Formula & Space group & Functional & Result \\
\hline
SrYAl & Cmcm & DFT-r2SCAN & worst-axis ρ$_{0λ}$ 100 ×10⁻¹⁶ Ω m²; transport spin polarisation -12 % \\
Bi$_{3}$SiS$_{6}$ & Cmc2$_{1}$ & r²SCAN+rVV10 & crystal density 5.70 g/cm^3 \\
K2CdZrSe4 & P2/m & r²SCAN+rVV10 & effective mass of electrons 0.61 mₑ \\
LaZn$_{3}$Ga$_{3}$ & P2$_{1}$/m & DFT-r2SCAN & atomic volume 18.7 Å^3/atom \\
Ag$_{3}$SeF$_{8}$ & C222 & DFT-r2SCAN & avg. Bader vol. (Ag) 19.9 Å³; avg. Bader vol. (Se) 9.7 Å³; avg. Bader vol. (F) 15.4 Å³ \\
La$_{5}$Sn$_{2}$ & C2/c & DFT-r2SCAN & La 5d contribution to N(E$_{F}$) in states per eV per La atom 1.08; La 4f contribution to N(E$_{F}$) in states per eV per La atom 0.11; Sn 5s contribution to N(E$_{F}$) in states per eV per Sn atom 0.019; Sn 5p contribution to N(E$_{F}$) in states per eV per Sn atom 0.25 \\
BaInGe & P63/mmc & DFT-r2SCAN & worst-axis ρ$_{0λ}$ 35.9 ×10⁻¹⁶ Ω m² \\
TaNb$_{7}$ & I4/mmm & DFT-r2SCAN & nearest-neighbour spacing d(Nb–Nb) 2.85 angstrom; shortest Ta–Nb bond length 2.86 angstrom \\